Calculated properties

Within RPA@PBEsol//r²SCAN+rVV10, CO adsorbed on α-quartz SiO2(0001) with 9.7 geminal silanols per nm² (coverage 0.70 per nm², intact) (remark: the same calculation in CCSD(T)-corrected RPA+rSE missed its lab check) is found to have an adsorption energy (negative if bound) of -0.09 eV.
Within HSE06-D3//r²SCAN+rVV10, CH3 adsorbed on bare Si(100), with buckled dimers (p(2×2)) (coverage 0.85 per nm², intact) (remark: the same calculation in r2SCAN+rVV10 missed its lab check) is found to have an adsorption energy (negative if bound) of -3.19 eV.